{"formula": "4H-CSi", "case": "carbon self-interstitial neighboring interstitial hydrogen, 4H polytype, charge 0, spin 1/2, about Cs symmetry, nucleus: C with 1 C at 1.40 Å and 2 Si at 1.77 to 1.78 Å, part of the defect and with the most spin", "xc": "DD-PBE0 on HSE06 geometries", "carbon-13 contact hyperfine coupling [MHz]": 39.4, "dipolar ¹³C hyperfine coupling constant T (A∥ = a_iso + 2T) [MHz]": 53.8, "∫(ρ↑ − ρ↓) dV over the atom's Voronoi cell [electrons]": 0.570}
{"formula": "diamond (C)", "case": "aluminum on a lattice site, charge +1, spin 1, about C3v symmetry, nucleus: C with 4 C at 1.50 to 1.56 Å, 1.5 Å from the atom with the most spin, mean of 6 alike", "xc": "hybrid DFT (HSE06)", "remark": "probably depends on the cell's size", "carbon-13 contact hyperfine coupling [MHz]": -3.65, "dipolar ¹³C hyperfine coupling constant T (A∥ = a_iso + 2T) [MHz]": 1.81, "∫(ρ↑ − ρ↓) dV over the atom's Voronoi cell [electrons]": 0.022, "s contribution to the site's PAW-sphere spin magnetisation [electrons]": -0.001, "atomic p spin population ρp (PAW sphere) [electrons]": 0.015}